Computed values

Within PBEsol on HSE06 geometries, interstitial H (charge -1; 1.4 Å into the Si from the interface; nearest its centre are H at 0.0 Å, Si at 1.6 Å and O at 2.3 Å) in a stack of Si$_{4}$O$_{5}$N$_{2}$ film on the Si(001) substrate (remark: atoms' shifts narrowly missed their lab check; one small model of the interface) is found to have an initial-state Si 2p BE shift due to the defect for the atom with the higher of 2 distinct values 2.7 Å from its center of -0.55 eV, a defect-induced Si 2p core-level binding-energy shift without final-state effects, for an individual atom 2.8 Å from the defect centre of -0.32 eV, a defect-induced Si 2p core-level binding-energy shift without final-state effects, for an individual atom 2.9 Å from the defect centre of -0.44 eV, a defect-induced Si 2p core-level binding-energy shift without final-state effects, for an individual atom 3.0 Å from the defect centre of -0.31 eV, a defect-induced O 1s core-level binding-energy shift without final-state effects, for an individual atom 3.3 Å from the defect centre of -0.96 eV and a defect-induced Si 2p core-level binding-energy shift without final-state effects, for an individual atom 3.3 Å from the defect centre of -0.29 eV. An O vacancy (charge 0; 2.5 Å into the amorphous SiO2 from the interface; nearest its centre are Si at 1.3 Å, Si at 1.5 Å and O at 2.1 Å) in a stack of SiO$_{2}$ film on the Si(110) substrate was studied in PBEsol on HSE06 geometries (remark: atoms' shifts narrowly missed their lab check; one small model of the interface), where its defect-induced Si 2p core-level binding-energy shift without final-state effects, for an individual atom 1.3 Å from the defect centre equals -0.32 eV, its defect-induced Si 2p core-level binding-energy shift without final-state effects, for an individual atom 1.5 Å from the defect centre equals -0.35 eV, its defect-induced O 1s core-level binding-energy shift without final-state effects, for an individual atom 2.1 Å from the defect centre equals 0.01 eV, its defect-induced O 1s core-level binding-energy shift without final-state effects, for an individual atom 2.3 Å from the defect centre equals 0.02 eV, its mean initial-state O 1s core-level shift (CLS) in binding energy due to the defect for 2 atoms at 2.5 Å from its centre equals -0.01 eV and its defect-induced O 1s core-level binding-energy shift without final-state effects, for an individual atom 2.6 Å from the defect centre equals -0.01 eV. A Si dangling bond (backed by three Si) (charge +1; 0.9 Å into the Si from the Si/SiO2 interface at the channel's lower face; nearest its centre are Si at 0.0 Å, Si at 2.3 Å and Si at 2.3 Å) in a stack of La-incorporated HfO$_{2}$/SiO$_{2}$ on Si(001) was studied in PBEsol on HSE06 geometries (remark: atoms' shifts narrowly missed their lab check; one small model of the interface), where its defect-induced Si 2p core-level binding-energy shift without final-state effects, for an individual atom 3.2 Å from the defect centre equals 0.39 eV, its defect-induced Si 2p core-level binding-energy shift without final-state effects, for an individual atom 3.5 Å from the defect centre equals 0.32 eV, its defect-induced O 1s core-level binding-energy shift without final-state effects, for an individual atom 3.5 Å from the defect centre equals 0.34 eV, its defect-induced Si 2p core-level binding-energy shift without final-state effects, for an individual atom 3.7 Å from the defect centre equals 0.28 eV, its defect-induced Si 2p core-level binding energy shift (initial-state approximation, single atom at 3.8 Å from the defect centre, lower-valued of 2 groups there) equals 0.26 eV and its initial-state Si 2p BE shift due to the defect for the atom with the higher of 2 distinct values 3.8 Å from its center equals 0.35 eV. Within PBEsol on HSE06 geometries, a Si vacancy with added 4 H (charge 0; 3.2 Å into the 4H-SiC from the interface at the Si face (0001) of 4H-SiC; nearest its centre are H at 1.0 Å, H at 1.0 Å and H at 1.0 Å) in a stack of SiO$_{2}$/4H-SiC (polar faces) (remark: atoms' shifts narrowly missed their lab check; one small model of the interface) is found to have a defect-induced Si 2p XPS binding energy shift in the initial-state approximation, averaged over the 2 atoms forming the higher-valued of 2 sets located 3.2 Å from the center of the defect of -0.03 eV, a defect-induced C 1s core-level binding-energy shift without final-state effects, for an individual atom 3.2 Å from the defect centre of 0.15 eV, a mean initial-state C 1s core-electron binding energy shift (ΔCEBE) induced by the defect on 3 atoms lying 3.6 Å from its centre, the lower in value of 2 classes at that radius of 0.07 eV and an initial-state C 1s BE shift due to the defect for the atom with the higher of 2 distinct values 3.6 Å from its center of 0.10 eV.